First-principles data

[PBEsol] Li₂CaPbO₄ in I4̄2m, keeping the Li₂CaGeO₄ lattice: computed bandgap = 1.71 eV